Within hybrid DFT (HSE06), a Sc-for-Cr substitution (ScCr) in AlB2-type chromium diboride (1 in 8) is found to have an electronic DOS in a window of about ±0.4 eV centered on the Fermi energy of 0.174 states/eV per atom, an electron spin polarization in an energy window around EF of 12.54 %, a net spin magnetic moment per cell of 15.76 μB and a maximum spin magnetic moment on a single atom of 2.466 μB.
A neutral Zn-on-Sb antisite in CsTlZn2Sb2 (P-3m1) (24-atom cell, from the pure elements) was studied in MACE-MPA-0 (machine-learned potential), where its defect formation enthalpy ΔHf equals 1.46 eV.
A neutral Au interstitial in Au2Ni3Sn2 (R-3m) (28-atom cell, from the pure elements) was studied in MS-B86bl (remark: doubtful: it includes the strain energy of another functional's geometry), where its defect formation enthalpy ΔHf equals 0.89 eV.
BaSrRhO3 (C2/m) was studied in MACE-MPA-0 (machine-learned potential), where its G_VRH equals 44.52 GPa, its E_VRH equals 115.5 GPa, its ν (Hill average) equals 0.298, its longitudinal sound speed in the polycrystalline material equals 4.959 km s⁻¹, its polycrystalline shear wave velocity equals 2.662 km s⁻¹ and its θD^el equals 347.2 K.
Ba2 Cd1(110) (I4/mmm) (11.9 Å film) was studied in HISS (remark: doubtful: it includes the strain energy of another functional's geometry), where its surface energy γ equals 0.36 J/m².
Within hybrid DFT (HSE06), C1 Cr1 N1 Zr1(11-20) (R3m) (6.3 Å film) (remark: not the ground state) is found to have a calculated Eg of 0.00 eV.
C1 Li1 N1 S1(010) (Pnma) (7.3 Å film) was studied in r²SCAN+D3(BJ)-ATM (remark: doubtful: the cells may differ in a second way, such as a distortion that only some of them made, so their differences needn't come from the stated change), where its VBM depth below vacuum equals 6.62 eV.
ordered Ba0.5Sr0.5Al2S4 (C222) was studied in DFT (PBEsol), where its longitudinal sound speed in the polycrystalline material equals 4.801 km s⁻¹, its polycrystalline shear wave velocity equals 2.732 km s⁻¹ and its θD^el equals 313.7 K.
A neutral Al vacancy (VAl) (site 1 of 3) in Al3 Pt1 Y4 (Pmm2) (32-atom cell, from the pure elements) was studied in DFT (PBEsol), where its defect formation enthalpy ΔHf equals 1.26 eV.
Pt3 Se8 Sn1 (P-3m1) was studied in rVV10, where its electronic DOS in a window of about ±0.4 eV centered on the Fermi energy equals 0.253 states/eV per atom.
Hf1 O1 Zr1 (P2/m) was studied in hybrid DFT (HSE06), where its electronic DOS in a window of about ±0.4 eV centered on the Fermi energy equals 0.274 states/eV per atom, its G_VRH equals 117.2 GPa, its E_VRH equals 288.0 GPa, its ν (Hill average) equals 0.229, its longitudinal sound speed in the polycrystalline material equals 5.717 km s⁻¹ and its polycrystalline shear wave velocity equals 3.391 km s⁻¹.
Within DFT (PBEsol), Hf substituting for Ta in TaNi5 (Cmmm) (1 in 6) (remark: doubtful: two programs disagree under PBEsol) is found to have a substitution energy E_sub of -0.31 eV.
Within DFT (r2SCAN), a neutral W vacancy (VW) in Cr2 Nb1 W1 (P4/mmm) (32-atom cell) is found to have an average displacement of first-nearest-neighbor atoms away from the defect site of 0.015 Å and a displacement d_max of the most displaced host atom of 0.042 Å.
Within DFT (r2SCAN), a S-for-Se substitution (SSe) (site 1 of 2) in Ag1 La5 Se8 (I-4) (1 in 16) is found to have a calculated widest band gap in the vicinity of the Fermi level of 1.705 eV and a calculated occupied-unoccupied gap of 1.705 eV.
ordered Sn0.6Ge0.3Si0.1 (Cm) was studied in DFT (r2SCAN), where its unit-cell parameter a equals 7.592 Å, its length of lattice vector b equals 4.383 Å and its c-axis lattice parameter equals 18.16 Å.
Within hybrid DFT (HSE06), ordered Sc0.5In0.25Al0.25N(110) (P4mm) (6.7 Å film) is found to have a calculated Eg of 2.12 eV.
Ca1 Fe1 N1 P1 (P4/nmm) was studied in DFT (PBEsol), where its elastic constant C33 equals 289.6 GPa, its elastic constant C44 equals 86.10 GPa, its ν (Hill average) equals 0.259, its longitudinal sound speed in the polycrystalline material equals 7.578 km s⁻¹, its polycrystalline shear wave velocity equals 4.321 km s⁻¹ and its θD^el equals 605.9 K.
Within HSEsol, a neutral Cu-on-La antisite (CuLa) (15-fold site) in Cu2 Fe2 La3 Si4 (Immm) (33-atom cell) is found to have an electronic DOS in a window of about ±0.4 eV centered on the Fermi energy of 0.419 states/eV per atom.
Within DFT (PBEsol), a neutral Ru-on-Al antisite (RuAl) (8-fold site) in Al3 Fe2 Ru1 (P4/mmm) (24-atom cell) (remark: doubtful: it relaxed to a cell whose proportions differ from the given one's by over 8%) is found to have an electronic DOS in a window of about ±0.4 eV centered on the Fermi energy of 1.005 states/eV per atom, an electron spin polarization in an energy window around EF of -20.23 %, a net spin magnetic moment per cell of 4.714 μB and a maximum spin magnetic moment on a single atom of 0.680 μB.
Within DFT (r2SCAN), TiCrMnAl (F-43m) (remark: doubtful) is found to have a ΔHf of -0.21 eV atom⁻¹.
Within PBEsol+DMFT, H6 Li1 Mn1 Tl2 (P-3m1) is found to have a largest local d moment surviving at long times in the paramagnet of 2.242 μB and a highest instantaneous on-site magnetic moment of the d electrons of 2.570 μB.
Ag substituting for Hg (next to 1 Se and 3 Te) in Cd4Hg2Se3Te3 (P3m1) (1 in 6) was studied in hybrid DFT (HSE06) (remark: doubtful: it includes the strain energy of another functional's geometry), where its substitution energy E_sub equals 0.65 eV.
Within r²SCAN+D3(BJ), Al6 As5 Ga1 P2 (R3m) is found to have a calculated widest band gap in the vicinity of the Fermi level of 1.652 eV and a calculated occupied-unoccupied gap of 1.652 eV.
V substituting for Sc in wolframite-type ScTaO4 (P2/c) (1 in 4) was studied in B3PW91, where its calculated widest band gap in the vicinity of the Fermi level equals 3.250 eV, its calculated occupied-unoccupied gap equals 3.250 eV, its net spin magnetic moment per cell equals 2 μB and its maximum spin magnetic moment on a single atom equals 1.846 μB.